orthorhombic Y3HfAs4 (Cmmm) / r2SCAN / total DOS at the Fermi energy calculated with SOC 0.21 per eV per atom
tetragonal CaSnO2S (P4mm) / r²SCAN shifted to the HSE06 gap / ordinary refractive index at 589 nm 2.10 / refractive index along the c axis at 589 nm 2.34
starkeyite (MgSO4·4H2O) / r²SCAN+rVV10 / EFG V_zz (Mg) -0.32 ×10²¹ V/m² / electric field gradient asymmetry η at the magnesium nucleus 0.68 / magnitude of C_Q(Mg) 1.53 MHz / highest-frequency Mg NQR line 0.428 MHz / EFG V_zz (S) 0.92 ×10²¹ V/m² / electric field gradient asymmetry η at the sulfur nucleus 0.89
tetragonal LaAuN (I4/mmm) / r2SCAN / shear modulus of elasticity 18.8 GPa / elastic modulus 52.7 GPa / Poisson's ratio (μ) 0.40 / density 9.31 g/cm³ / inverse volume compressibility 88.1 GPa / universal elastic anisotropy index 33
monoclinic Am4Ti4O9S4 (Cm) / r2SCAN / 2p orbital population per O atom (occupied states) 4.8 / O 2p-band center vs. E_F (occupied states) -4.97 eV / 3p orbital population per S atom (occupied states) 4.6 / S 3p-band center vs. E_F (occupied states) -3.55 eV
monoclinic K2OsBr4Cl2 (C2/m) / r²SCAN+rVV10 / energy above the convex hull 0.0 meV atom⁻¹ / energy of cohesion 3.31 eV atom⁻¹ / density 4.32 g/cm³ / E_form (SOC) -1.203 eV atom⁻¹
monoclinic SrNi4P6 (C2/c) / r2SCAN / 3d orbital population per Ni atom (occupied states) 8.8 / barycentre of the filled part of the Ni 3d band referenced to the valence band edge E_v -2.34 eV / 3p orbital population per P atom (occupied states) 3.7 / barycentre of the filled part of the P 3p band referenced to the valence band edge E_v -3.98 eV
orthorhombic Sr4MnTaO8 (Cmmm) / r²SCAN+U shifted to the HSE06 gap / refractive index at 589 nm for light polarized along a 2.00 / n (E ∥ b, λ = 589 nm) 2.03 / refractive index along the c axis at 589 nm 2.00
C13H9Cu2N3O4 (Pc) / r²SCAN+rVV10 shifted to the HSE06 gap / photon energy hν at the 1 per micron onset of direct absorption 3.01 eV / computed absorption edge offset above E_g 0.14 eV / photon energy hν at the 10 per micron onset of direct absorption 3.33 eV / direct absorption coefficient at 589 nm 0.00 per μm / ideal PCE at 0.5 μm absorber thickness (direct transitions only) 4.7 %
tetragonal InGeMoO6 (P4_2nm) / r²SCAN+U / magnitude of C_Q(Ge) 23.3 MHz / highest-frequency Ge NQR line 3.72 MHz / EFG V_zz (Mo) 8.60 ×10²¹ V/m² / electric field gradient asymmetry η at the molybdenum nucleus 0.73 / magnitude of C_Q(Mo) 4.57 MHz / highest-frequency Mo NQR line 1.27 MHz
FrK4H5 (C2/m) / r²SCAN+rVV10 / minimum potassium–hydrogen bond distance d_min 2.73 Å / minimum francium–hydrogen bond distance d_min 3.07 Å
tetragonal V3WMn2 (P4/mmm) / r2SCAN / Drude plasma energy ħΩ_p 3.63 eV / root-mean-square Fermi velocity 4.37 ×10⁵ m/s / ρλ 17.1 ×10⁻¹⁶ Ω m² / lowest Drude plasma frequency 1.26 eV / largest principal plasma frequency 4.36 eV / ρλ product along the best axis 12.1 ×10⁻¹⁶ Ω m²
orthorhombic MgHgS2 (Pna2_1) / r2SCAN / EFG V_zz (Mg) 0.12 ×10²¹ V/m² / electric field gradient asymmetry η at the magnesium nucleus 0.93 / magnitude of C_Q(Mg) 0.579 MHz / highest-frequency Mg NQR line 0.155 MHz
triclinic Na3MgRu2O6 (P-1) / r²SCAN shifted to the HSE06 gap / refractive index at 589 nm for light polarized at 31° to b 1.99 / refractive index at 589 nm at 26° to the c axis 2.00 / refractive index at 589 nm for light polarized at 61° to b 2.43
monoclinic GaAl2Sb3 (Cc) / r²SCAN+rVV10 / EFG V_zz (Ga) -0.17 ×10²¹ V/m² / electric field gradient asymmetry η at the gallium nucleus 0.64 / magnitude of C_Q(Ga) 0.703 MHz / highest-frequency Ga NQR line 0.374 MHz
La2O2(SO4) (C2/c) / r²SCAN+SOC / spin splitting of the valence band 0.00 meV / VB spin-splitting coefficient α 0.00 eV Å / conduction-band spin splitting 0.00 meV / spin-splitting parameter α of the conduction band 0.00 eV Å
tetragonal Sr2Rh3PdGa4 (P-4m2) / r2SCAN / volume-normalised absorption cross-section of a small spherical particle in water over 400–700 nm 22 μm²/μm³ / volume-normalised absorption cross-section of a small spherical particle in water over 700–1350 nm 4.7 μm²/μm³
triclinic W2NI8 (P-1) / r²SCAN+U+rVV10 / W magnetic moment 0.62 μ_B / N magnetic moment -0.40 μ_B
tetragonal RbPbI2F (P4/mmm) / r²SCAN+rVV10 / minimum lead–fluorine bond distance d_min 2.34 Å / minimum lead–iodine bond distance d_min 3.20 Å / minimum rubidium–iodine bond distance d_min 3.96 Å
monoclinic Ba3Pt2Sb4 (C2/m) / r²SCAN+rVV10 / avg. Bader vol. (Ba) 27.9 Å^3 / avg. Bader vol. (Pt) 30.8 Å^3 / avg. Bader vol. (Sb) 33.6 Å^3
tetragonal KRh2P2 (I4/mmm) / r2SCAN / volume-normalised absorption cross-section of a small spherical particle in water over 400–700 nm 13 μm²/μm³ / volume-normalised absorption cross-section of a small spherical particle in water over 700–1350 nm 9.0 μm²/μm³
Zr2NiGa3 (Cm) / r2SCAN / unscreened free-electron (Drude) plasma energy 3.26 eV / minimum Drude plasma frequency over polarization directions 2.91 eV / position of the lowest plasmon resonance 16.21 eV / solar absorptivity of the opaque material 48 % / visible transmittance T_vis at a film thickness of 10 nm 26 % / bandwidth of hyperbolic dispersion 0.00 eV
orthorhombic Mg3Ga6Al (Immm) / r2SCAN / EFG V_zz (Al) -0.81 ×10²¹ V/m² / electric field gradient asymmetry η at the aluminum nucleus 0.43 / magnitude of C_Q(Al) 2.86 MHz / highest-frequency Al NQR line 0.830 MHz
trigonal RbSnVBr6 (P312) / HSE06 / max abs(m) in V atomic spheres 2.44 μ_B / max abs(m) in Sn atomic spheres 0.19 μ_B
monoclinic nickel(III) fluoride (C2/m) / r²SCAN+U+rVV10 / energy above the convex hull 79 meV atom⁻¹ / density 4.16 g/cm³
monoclinic HgMn(SeO4)2 (C2/m) / r²SCAN+U / average electron effective mass 0.48 m_e
C8H15Cl3N2O4 (P21) / r²SCAN+rVV10 / electron effective mass along [010] 5.1 m_e / electron effective mass m_e* along the a direction 23 m_e
Hf15In4Al (P4/mmm) / r2SCAN / L* (CIELAB colour) 81 / colour parameter a* 2 / b* value 4 / metric chroma C*_ab 5
CsAlGeO4 (Imm2) / r2SCAN / avg. Bader charge (Cs) 0.88 e / avg. Bader charge (Al) 2.57 e / avg. Bader charge (Ge) 2.53 e / avg. Bader charge (O) -1.50 e
tetragonal Sr2RhPd3Sn4 (P-4m2) / r2SCAN (remark: metallic, and in good metals electrons carry most of the heat) / Pugh's ratio B/G 3.84 / longitudinal sound velocity 3.78 km s⁻¹ / shear sound velocity 1.66 km s⁻¹ / average sound velocity 1.88 km s⁻¹ / Debye temperature (Θ_D) 197 K / glass limit of κ_lat 0.49 W m⁻¹ K⁻¹
monoclinic NiPdAlF6 (C2/c) / r²SCAN+U / 2p orbital population per F atom (occupied states) 5.7 / barycentre of the filled part of the F 2p band referenced to the valence band edge E_v -6.36 eV
SrAg2Zn9 (R-3m) / r2SCAN / elastic modulus c11 133 GPa / elastic modulus c12 59.1 GPa / elastic modulus c13 44.0 GPa / elastic modulus c33 158 GPa / elastic modulus c44 30.7 GPa / elastic modulus c14 2.9 GPa